Computed values

Q: What does AM05 give for AuAl5S8 [F-43m]?
A: The formation enthalpy is -0.90 eV per atom.

Task: estimate the GGA-PBE result for ScPb₂NbO₆ [Amm2, no. 38] ((100) in-plane biaxial strain of -4.5%, no out-of-plane cell relaxation).
Answer: strain energy 44.21 meV/atom and ⟨σ∥⟩ (tension positive) -12.49 GPa

Task: estimate the BLYP result for an atomically thin sheet of W₂MoS₃Se₃ (uniaxial strain εyy = +3.6%, y in-plane and ⊥ shortest lattice vector) (remark: doubtful).
Answer: ionisation energy 5.11 eV

Task: estimate the r²SCAN result for SnGe₃Si₁₂ [R3m, no. 160] (biaxial ε∥ = +1.5%, (0001) plane).
Answer: cell parameter a 3.980 Å, length of lattice vector c 76.59 Å, mass density 3.193 g/cm3, avg. NN distance rNN 2.388 Å, minimum first-shell coordination distance d_min of Ge 2.408 Å and first-shell Ge bond distance (max.) 2.428 Å